Computed values

| compound | space group | theory | mass per unit volume [g/cm^3] | mean distance to the closest neighbouring atom [Å] | cell length a [Å] | d$_{min}$(Zn–any atom) [Å] | lab value |
|---|---|---|---|---|---|---|---|
| rock salt zinc oxide | Fm$\bar{3}$m | PBE+D3(BJ) | 6.827 | 2.147 | 4.294 | 2.147 | density = 6.91 g/cm³ (rock salt), a = 4.28 Å (NaCl type) |